Simulation summary

* Pd$_3$Ni$_5$Ge$_4$ (Pm), platinum replacing palladium (site 1 of 3), 1 in 6: DFT (r2SCAN) substitutional energy 0.09 eV
* AgF3 (Pnma): SOGGA near-Fermi-level density of states (DOS, window half-width ≈ 0.4 eV) 0.301 states/eV per atom
* zero-dimensional perovskite Cs$_4$PbBr$_6$, bismuth replacing lead, 1 in 4: DFT (PBEsol) substitutional energy 2.18 eV
* Ta5Fe (P4/mmm), (101) surface, 6.0 Å film: DFT (r2SCAN) net magnetic moment μ 0.26 μ_B/atom
* Rb$_2$VCl$_4$Br$_2$ (I4/mmm), (101) surface, 11.5 Å film: HISS largest on-site spin moment 1.020 Bohr magnetons
* Au2Ga2Sn (P63/mmc), Si substituting for Ga, 1 in 12: BLYP near-Fermi-level density of states (DOS, window half-width ≈ 0.4 eV) 0.338 states/eV per atom
* Pd$_5$Ag$_7$Sn$_3$Sb (Pm), zinc replacing silver (site 6 of 7), 1 in 14: DFT (r2SCAN) near-Fermi-level density of states (DOS, window half-width ≈ 0.4 eV) 0.361 states/eV per atom
* CoGe$_2$ (C2/m), (100) surface, 14.4 Å film: DFT (r2SCAN) nearest-neighbor distance averaged over all atoms 2.391 Å, geometric slab thickness excluding atomic radii 12.64 Å, minimum interatomic distance 2.337 Å
* PtPS (P213), (001) surface, 5.8 Å film: PET-OMat-S (machine-learned potential) surface energy 0.08 J/m2
* La$_4$Pt$_3$Ag (Pmm2), gold replacing silver, 1 in 4: PET-OMat-S (machine-learned potential) substitutional energy -1.17 eV
* Ga$_4$N$_3$As (Cm), magnesium replacing gallium (next to 3 N), 1 in 16: r2SCAN+SOC near-Fermi-level density of states (DOS, window half-width ≈ 0.4 eV) 0.056 states/eV per atom
* BaHfS3 (Cmcm), neutral Ba vacancy, 30-atom cell: TM computed widest band gap in the vicinity of the Fermi level 1.025 eV, computed gap between the highest occupied and lowest unoccupied levels 0.000 eV
* half-Heusler LiMgN, neutral lithium vacancy, 48-atom cell, from the pure elements: hybrid DFT (HSE06) (remark: doubtful: it includes the strain energy of another functional's geometry) ΔE$_f$ 2.73 eV
* PdAgZn$_2$ (Fm$\bar{3}$m), (110) surface, 4.3 Å film: hybrid DFT (HSE06) (remark: doubtful) near-Fermi-level density of states (DOS, window half-width ≈ 0.2 eV) 0.248 states/eV per atom
* Mg$_7$Pt$_2$Au$_2$ (Imm2): PET-MAD-S 1.6 (machine-learned potential) Hill shear modulus 28.40 GPa, Hill Young's modulus E$_H$ 75.27 GPa, VRH Poisson's ratio 0.325
* Pd$_4$Au$_2$Cu$_5$ (C2/m): OFR2 near-Fermi-level density of states (DOS, window half-width ≈ 0.4 eV) 0.442 states/eV per atom
* Fr$_2$CuF$_6$ (Fm$\bar{3}$m), oxygen replacing fluorine, 1 in 24: r2SCAN+rVV10 (remark: doubtful: the cell isn't fully relaxed) near-Fermi-level density of states (DOS, window half-width ≈ 0.4 eV) 0.290 states/eV per atom, spin polarization ratio near the Fermi energy 97.04 %, total magnetization of the cell 3 Bohr magnetons, largest on-site spin moment 1.075 Bohr magnetons
* Sr2Nb2O7 (C2/m), (110) surface, 5.6 Å film: HSE03 computed bandgap 5.19 eV [measured: bulk Sr2Nb2O7 (phase not stated): band gap = 3.9 eV (indirect, with tail to 3.4 eV, photoelectrolysis quantum efficiency)]
* ZrCuSi2 (P4/nmm), (100) surface, 3.7 Å film: rev-vdW-DF2 near-Fermi-level density of states (DOS, window half-width ≈ 0.2 eV) 0.701 states/eV per atom
* PdCu$_2$Au$_4$ (P4/mmm): SevenNet-l3i5 (machine-learned potential) mixing enthalpy with respect to P4/mmm PdAu$_6$ and P4/mmm PdCu$_6$ -45.68 meV atom⁻¹
* HgBr2 (P-3m1), sheet, 3 layers: r2SCAN+rVV10 E$_{vac}$ − E$_{CBM}$ 5.12 eV
* La3YSb4 (Cmmm), neutral Sb vacancy (next to 4 La and 2 Y), 32-atom cell, from the pure elements: DFT (r2SCAN) ΔE$_f$ 3.54 eV
* Ti$_6$C$_5$ (C2/m), (110) surface, 4.4 Å film: DFT-LDA work function φ 3.08 eV
* thortveitite-type In$_2$Ge$_2$O$_7$, tellurium replacing germanium, 1 in 6: r2SCAN+rVV10 substitutional energy 3.41 eV
* YSc6InN8 (P4/mmm), neutral In-on-Sc antisite (site 2 of 3), 32-atom cell: CAM-B3LYP (remark: doubtful) computed widest band gap in the vicinity of the Fermi level 4.329 eV
* Ge$_8$SnSi (Cm): LAK hole effective mass (harmonic mean over directions) 0.093 m0
* RbInP (C2/m): MACE-MPA-0 (machine-learned potential) Hill shear modulus 10.02 GPa, Hill Young's modulus E$_H$ 26.39 GPa, VRH Poisson's ratio 0.317, polycrystalline longitudinal elastic wave velocity v$_l$ 2.972 km/s, transverse elastic wave velocity in the polycrystal 1.540 km/s, Debye temperature (elastic) 164.6 K
* Ni$_3$AgAl$_4$ (R3m): SevenNet-0 (machine-learned potential) Hill shear modulus 28.07 GPa, Hill Young's modulus E$_H$ 77.37 GPa, elastic constant C$_{11}$ 163.3 GPa, elastic constant C$_{12}$ 98.34 GPa, elastic constant C$_{13}$ 80.27 GPa, elastic constant C$_{33}$ 126.3 GPa
* CaNbO$_4$ (P$\bar{1}$), (110) surface, 3.7 Å film: DFT (PBEsol) E$_{vac}$ − E$_{CBM}$ 3.20 eV
* Cu3Au-type Ni$_3$Sn, arsenic replacing tin, 1 in 8: DFT (r2SCAN) near-Fermi-level density of states (DOS, window half-width ≈ 0.4 eV) 0.694 states/eV per atom
* Sr$_2$CuS$_2$O (Immm): DFT (r2SCAN) ⟨d$_{NN}$⟩ for S 2.216 Å
* ScInN2 (R3m), Si substituting for N (site 1 of 8), 1 in 24: DFT (PBEsol) computed gap between the highest occupied and lowest unoccupied levels 0.000 eV